DFT results

[r2SCAN on HSE06 geometries] cubic BN (space group F-43m), vacancy–C defect pair (V_B–C_N), charge 0, spin 1, about C3v symmetry, nucleus: B with 4 N at 1.53 to 1.58 Å, 1.53 Å from the atom with the most spin, mean of 3 alike (remark: the sign means little, as η is near 1): ¹¹B quadrupolar coupling constant C_Q = 0.33 MHz